Simulation summary

Mg1 Se2 Te2 Zn3 [P3m1, trigonal], 8 GPa | GGA-PBEsol | lattice constant a 3.989 Å | lattice constant c 13.48 Å | density 5.661 g/cm³ | mean distance to the nearest neighbour 2.436 Å
SnS2 (tin disulfide) [Fd-3m, cubic] | MACE-MPA-0 (machine-learned potential) | volume 24 Å³ per atom